r²SCAN predicts that GaN:Mn (P63mc, [Mn] = 1.2×10²¹ cm⁻³, 2.78% of Ga sites) (r2SCAN cell size and shape kept as before doping, periodically spaced neutral dopants, local point group 3m) (remark: not checked against measurements) has a mean nearest-neighbor distance of Mn of 1.979 Å, a shortest nearest-neighbor distance of Mn of 1.970 Å, a longest nearest-neighbor distance of Mn of 2.006 Å, a displacement of Mn from the lattice site of 0.00 Å, a magnetic moment per dopant of 4 μB and a mean nearest-neighbor distance of the replaced atom in the undoped host of 1.948 Å.